Simulation summary

cubic BiTe (bismuth monotelluride) (#216); GFN1-xTB (tight binding); energy relative to the P-3m1 phase: 820.2 meV atom⁻¹
wurtzite copper(I) iodide (#186); PBE+D3(BJ); energy relative to the P-3m1 phase: 18.14 meV atom⁻¹
SnGe (P63mc); DFT-LDA; energy relative to the P-3m1 phase: -80.22 meV atom⁻¹
millerite (NiS) (R3m); GGA-PBEsol (remark: doubtful: it includes the strain energy of another functional's geometry); energy relative to the P-3m1 phase: -87.74 meV atom⁻¹